Calculated properties

r2SCAN predicts that MgAl2TiO6 [R3] has an atomic volume of 9.3 Å³ per atom.

r2SCAN+rVV10 predicts that MgMo2Se7 [P1] has a heat of formation of -0.50 eV per atom.

HSE06 predicts that MgBe3O4 [Pmn21] has a computed smallest direct band-gap energy Eg,dir of 7.75 eV, a volumetric mass density of 3.04 g/cm3 and an energy relative to the most stable decomposition products of 72 meV per atom.

r2SCAN gives MoCrGa8 [Pm-3m] (remark: the magnetic order is undecided) a max. atomic moment of 0.44 μ_B, a saturation magnetic polarisation Js of 0.00 T, an abs((N_↑ − N_↓)/(N_↑ + N_↓)) at EF of 0.00 % and a ferromagnetic stabilization energy relative to the lowest competing magnetic order of -3 meV per magnetic atom.